With r²SCAN + spin-orbit coupling, we obtain for p-type conduction in RbNbB2O6 (Pmn21) a thermoelectric power (TEP) at 600 K with doping of 1e+18 per cubic centimetre of 769 μV K⁻¹, a thermoelectric power (TEP) at 600 K with doping of 1e+19 per cubic centimetre of 570 μV K⁻¹, a thermoelectric power (TEP) at 600 K with doping of 1e+20 per cubic centimetre of 372 μV K⁻¹ and a thermoelectric power (TEP) at 600 K with doping of 1e+21 per cubic centimetre of 172 μV K⁻¹.
With r²SCAN, we obtain for h-TbInO3 (remark: signs depend on the cell's orientation) a Pockels coefficient r33 of -1.20 pm/V, a Pockels coefficient r51 of 0.73 pm/V and a Pockels coefficient r13 of 0.20 pm/V.